Calculated properties

At the TM level, MgCdSe2 (P-4m2) ((001)-plane biaxial strain: -3.6%) shows a volume of 27 Å³/atom. At the DFT (r2SCAN) level, KHf2N3 (P-3m1) shows a mean electron mass of 0.55 m_e. According to DFT (LDA), Ta3Tl (P4/mmm) (at 3 GPa) has a density of states within about 0.2 eV of the Fermi level of 0.540 states/eV per atom and a mean Fermi velocity of 3.632 10⁵ m/s. At the PBEsol+D3(BJ) level, AgSnF6 (P-1) ((001) in-plane biaxial strain of +3%, no out-of-plane cell relaxation) shows a density of states within about 0.2 eV of the Fermi level of 0.620 states/eV per atom. According to mBEEF, Co4HfTaSi4 (Cmmm) has an energy of formation of -0.6 eV/atom. At the DFT (r2SCAN) level, Mg3ZnSi2O8 (Cm) (remark: doubtful: the cell and its end members may not have kept one structure) shows an energy of mixing from Mg2SiO4 and Zn2SiO4 in the Cmc21 structure of 0.519 meV/atom. At the DFT (PBEsol) level, MgRuPdIn (F-43m) ((111)-plane biaxial strain: -2.4%) shows a volume of 15 Å³/atom. According to MEAM (force field), Fe4Al3 (I4/mmm) (+3% axial strain in the [001] direction) (remark: without LO-TO splitting) has a top optical phonon of 355 cm-1.